DFT results

formula	symmetry	method	ρ [g/cm^3]	average nearest-neighbour interatomic distance [Å]	cell length a [Å]	lattice parameter c [Å]	⟨d⟩ from the Sr site to its 8 NNs [Å]
SrMnF₄	I4/mcm	PBE	3.970	2.139	5.720	11.18	2.515